Within r2SCAN, Zr6N5 (space group C2/m) is found to have an interband ε2 at 3 eV of 6.1 and an interband ε2 at 5 eV of 4.3.

LaY₂Sn₇ (space group Cmmm) was studied in r2SCAN, where its interband ε2 at 0.5 eV equals 96, its interband ε2 at 0.75 eV equals 65, its interband ε2 at 1 eV equals 51, its interband ε2 at 1.25 eV equals 43, its interband ε2 at 1.5 eV equals 35 and its interband ε2 at 2 eV equals 24.

SrAgZn₂ (space group R3m) was studied in r2SCAN, where its interband ε2 at 0.5 eV equals 33, its interband ε2 at 0.75 eV equals 20, its interband ε2 at 1 eV equals 16, its interband ε2 at 1.25 eV equals 12, its interband ε2 at 1.5 eV equals 8.0 and its interband ε2 at 2 eV equals 7.4.

NbMnIr2 (space group P4/mmm) was studied in r2SCAN, where its interband ε2 at 0.5 eV equals 69, its interband ε2 at 0.75 eV equals 60, its interband ε2 at 1 eV equals 42, its interband ε2 at 1.25 eV equals 36, its interband ε2 at 1.5 eV equals 33 and its interband ε2 at 2 eV equals 32.

Within r2SCAN, Cr₂FeNi₉ (space group P4/mmm) is found to have an interband ε2 at 3 eV of 17 and an interband ε2 at 5 eV of 5.4.

Mg₃Ti₂Al₁₈ (space group Fd3̄m) was studied in r2SCAN, where its interband ε2 at 3 eV equals 20 and its interband ε2 at 5 eV equals 5.6.

Within r2SCAN, Ta₂VRh₉ (space group P4/mmm) is found to have an interband ε2 at 3 eV of 30 and an interband ε2 at 5 eV of 8.5.

Ca2RhC2 (space group P-3m1) was studied in r2SCAN, where its interband ε2 at 3 eV equals 5.0 and its interband ε2 at 5 eV equals 4.3.

Ni₂Al₉ (space group P2₁/c) was studied in r2SCAN, where its interband ε2 at 0.5 eV equals 112, its interband ε2 at 0.75 eV equals 78, its interband ε2 at 1 eV equals 66, its interband ε2 at 1.25 eV equals 55, its interband ε2 at 1.5 eV equals 47 and its interband ε2 at 2 eV equals 40.

YbZnSn (space group P63mc) was studied in r2SCAN, where its interband ε2 at 0.5 eV equals 31, its interband ε2 at 0.75 eV equals 23, its interband ε2 at 1 eV equals 22, its interband ε2 at 1.25 eV equals 16, its interband ε2 at 1.5 eV equals 16 and its interband ε2 at 2 eV equals 18.

YCo₄Ga (space group F4̄3m) was studied in r2SCAN, where its interband ε2 at 3 eV equals 13 and its interband ε2 at 5 eV equals 10.

Within r2SCAN, ScRhAu₂ (space group I4̄m2) is found to have an interband ε2 at 0.5 eV of 4.8, an interband ε2 at 0.75 eV of 12, an interband ε2 at 1 eV of 19, an interband ε2 at 1.25 eV of 25, an interband ε2 at 1.5 eV of 29 and an interband ε2 at 2 eV of 26.

YSc₂PdO (space group P4/mmm) was studied in r2SCAN, where its interband ε2 at 3 eV equals 8.4 and its interband ε2 at 5 eV equals 7.3.

Within r2SCAN, CaPt₂Al₉ (space group I4₁/amd) is found to have an interband ε2 at 0.5 eV of 96, an interband ε2 at 0.75 eV of 72, an interband ε2 at 1 eV of 61, an interband ε2 at 1.25 eV of 47, an interband ε2 at 1.5 eV of 39 and an interband ε2 at 2 eV of 30.

Within r2SCAN, Ti3Pt4 (space group R-3) is found to have an interband ε2 at 3 eV of 18 and an interband ε2 at 5 eV of 11.

Ta₅Nb₄Au (space group P4/mmm) was studied in r2SCAN, where its interband ε2 at 3 eV equals 16 and its interband ε2 at 5 eV equals 18.

BaGa₂Al₂ (space group I4/mmm) was studied in r2SCAN, where its interband ε2 at 3 eV equals 19 and its interband ε2 at 5 eV equals 4.7.

Within r2SCAN, Rh₃Pt₃Zn₂ (space group Pmmm) is found to have an interband ε2 at 3 eV of 11 and an interband ε2 at 5 eV of 5.5.

Within r2SCAN, Rh₂WIn (space group P4/mmm) is found to have an interband ε2 at 0.5 eV of 28, an interband ε2 at 0.75 eV of 32, an interband ε2 at 1 eV of 30, an interband ε2 at 1.25 eV of 33, an interband ε2 at 1.5 eV of 37 and an interband ε2 at 2 eV of 25.

Within r2SCAN, HfZrPd₄In₂ (space group P6̄m2) is found to have an interband ε2 at 0.5 eV of 34, an interband ε2 at 0.75 eV of 36, an interband ε2 at 1 eV of 20, an interband ε2 at 1.25 eV of 14, an interband ε2 at 1.5 eV of 8.1 and an interband ε2 at 2 eV of 9.9.

Within r2SCAN, Ag₅Au (space group P6̄2m) is found to have an interband ε2 at 3 eV of 2.3 and an interband ε2 at 5 eV of 4.0.

La₃Ga₅TaO₁₄ (space group P321) was studied in r2SCAN, where its interband ε2 at 0.5 eV equals 1.7, its interband ε2 at 0.75 eV equals 3.7, its interband ε2 at 1 eV equals 2.8, its interband ε2 at 1.25 eV equals 1.4, its interband ε2 at 1.5 eV equals 0.92 and its interband ε2 at 2 eV equals 0.54.

Sr₂PdPt₃Sb₄ (space group P4̄m2) was studied in r2SCAN, where its interband ε2 at 3 eV equals 8.4 and its interband ε2 at 5 eV equals 7.4.

CuAu₄Zn₂Ge (space group R3̄m) was studied in r2SCAN, where its interband ε2 at 0.5 eV equals 59, its interband ε2 at 0.75 eV equals 48, its interband ε2 at 1 eV equals 36, its interband ε2 at 1.25 eV equals 37, its interband ε2 at 1.5 eV equals 34 and its interband ε2 at 2 eV equals 23.

Sr3Rh4Pb13 (space group Pm-3n) was studied in r2SCAN, where its interband ε2 at 0.5 eV equals 91, its interband ε2 at 0.75 eV equals 48, its interband ε2 at 1 eV equals 42, its interband ε2 at 1.25 eV equals 33, its interband ε2 at 1.5 eV equals 31 and its interband ε2 at 2 eV equals 22.

Within r2SCAN, eta-W₃Ni₃C is found to have an interband ε2 at 3 eV of 19 and an interband ε2 at 5 eV of 11.

Within r2SCAN, CaCu₁₀Ag (space group Pmmm) is found to have an interband ε2 at 3 eV of 8.5 and an interband ε2 at 5 eV of 3.8.

Within r2SCAN, Ca₂CuAu₄Ge₃ (space group P4̄m2) is found to have an interband ε2 at 3 eV of 9.9 and an interband ε2 at 5 eV of 6.5.

Within r2SCAN, MgNi3Zn2 (space group P4/mmm) is found to have an interband ε2 at 3 eV of 6.6 and an interband ε2 at 5 eV of 6.2.

Rb₃LiTl₂F₉ (space group P3̄m1) was studied in r2SCAN, where its interband ε2 at 0.5 eV equals 0.00, its interband ε2 at 0.75 eV equals 0.00, its interband ε2 at 1 eV equals 0.68, its interband ε2 at 1.25 eV equals 2.0, its interband ε2 at 1.5 eV equals 1.7 and its interband ε2 at 2 eV equals 0.86.

YRhGe₃ (space group P2/m) was studied in r2SCAN, where its interband ε2 at 0.5 eV equals 41, its interband ε2 at 0.75 eV equals 36, its interband ε2 at 1 eV equals 22, its interband ε2 at 1.25 eV equals 17, its interband ε2 at 1.5 eV equals 15 and its interband ε2 at 2 eV equals 15.

Within r2SCAN, Pd₉Al₂Sb (space group P4/mmm) is found to have an interband ε2 at 0.5 eV of 49, an interband ε2 at 0.75 eV of 44, an interband ε2 at 1 eV of 38, an interband ε2 at 1.25 eV of 40, an interband ε2 at 1.5 eV of 38 and an interband ε2 at 2 eV of 28.